orthorhombic ZrGd₂O₅ [Cmcm]
functional: the free ion's multiplets
free-ion μ_eff of the f ion at room temperature: 7.9 Bohr magnetons

Pm2SeO6 [P21/c]
functional: the free ion's multiplets
free-ion μ_eff of the f ion at room temperature: 2.9 Bohr magnetons